Simulation summary

Crystal & Symmetry & Case & Theory & Remark & Result \\
\hline
tetragonal Zn$_{4}$Cu$_{3}$Ru & P4/mmm & silver atom occupying a zinc lattice site (Ag$_{\mathrm{Zn}}$), 1 in 16 & r2SCAN meta-GGA & - & ΔE$_{sub}$ 0.7 eV \\
rhombohedral BiCu$_{2}$KCl$_{6}$ & R$\bar{3}$ & - & PBEsol+D3 & - & calculated width of the largest electronic gap close to E$_{F}$ 1.968 eV; calculated HOMO-LUMO energy gap ΔE$_{HL}$ 1.968 eV \\
TiFe3C & Pm-3m & - & r2SCAN meta-GGA & - & unit cell dimension a 3.714 Å \\
ScZnSn & Pnma & - & r²SCAN+D3(BJ)-ATM & - & volume 20 Å^3/atom \\
WMoS4 & Cmm2 & sheet, 1 layer & r²SCAN+D3(BJ) & - & conduction band minimum below the vacuum level 4.2 eV \\
trigonal Al$_{4}$CuAg & P3m1 & (11$\bar{2}$0)-oriented surface, 8.5 Å film & r²SCAN+rVV10 & doubtful & near-Fermi-level density of states (DOS, window half-width ≈ 0.2 eV) 0.306 states/eV per atom \\
cubic GaFe$_{2}$Mn & Fm$\bar{3}$m & (1 1 0)-oriented surface, 6.0 Å film & DFT (PBEsol) & not the ground state & near-Fermi-level density of states (DOS, window half-width ≈ 0.2 eV) 1.532 states/eV per atom; spin polarization near the Fermi level 12.06 %; largest single-site spin moment (m$_{max}$) 1.911 Bohr magnetons \\
monoclinic Cu$_{2}$Pd$_{5}$Sb & C2/m & neutral palladium monovacancy (V$_{\mathrm{Pd}}$) (next to 8 Pd and 4 Sb), 32-atom cell, from the pure elements & DFT (PBEsol) & - & E$_{f}$ 0.7 eV \\
CrCo4 & I4/m & (001) surface, 5.2 Å film & r2SCAN meta-GGA & doubtful: the cells may be in different spin or electronic states, so their differences needn't come from the stated change & near-Fermi-level density of states (DOS, window half-width ≈ 0.2 eV) 0.813 states/eV per atom; spin polarization near the Fermi level -18.47 %; largest single-site spin moment (m$_{max}$) 3.793 Bohr magnetons \\
Sr3MgV2O9 & P-3m1 & - & r2SCAN meta-GGA & - & unit cell dimension a 5.466 Å; c-axis length 6.717 Å \\
trigonal ordered BeHg$_{0.5}$Zn$_{0.5}$Te$_{2}$ & P3m1 & (11$\bar{2}$0)-oriented surface, 4.2 Å film & HISS & - & calculated minimum direct band gap 3.594 eV \\
monoclinic Pt$_{2}$HfS$_{2}$Se$_{4}$ & C2/m & - & HISS+SOC & - & calculated electronic band gap 1.6 eV \\
AgLaCs$_{2}$I$_{6}$ & - & (10$\bar{1}$0)-cut slab, about 7 Å thick, with Cl for the outermost I & HSEsol & - & conduction band minimum below the vacuum level 1.9 eV \\
orthorhombic GaMg$_{2}$SbN$_{4}$ & Pmn2$_{1}$ & sodium atom occupying a magnesium lattice site (Na$_{\mathrm{Mg}}$), 1 in 8 & DFT-LDA & - & net μ$_{spin}$ per cell 0.995 Bohr magnetons; largest single-site spin moment (m$_{max}$) 0.271 Bohr magnetons \\
rhombohedral ZrPbSc$_{2}$O$_{6}$ & R3 & magnesium atom occupying a scandium lattice site (Mg$_{\mathrm{Sc}}$) (site 2 of 2), 1 in 8 & r²SCAN+rVV10 & doubtful: the moment doesn't fit the electron count, so bands are partly filled on this k-mesh & calculated width of the largest electronic gap close to E$_{F}$ 3.534 eV; calculated HOMO-LUMO energy gap ΔE$_{HL}$ 0.000 eV \\
hexagonal Al$_{3}$ZnMg$_{3}$Ge$_{2}$ & P$\bar{6}$2m & (10$\bar{1}$0)-oriented surface, 5.8 Å film & HSE06 hybrid DFT & doubtful & E$_{vac}$ − E$_{F}$ 4.3 eV \\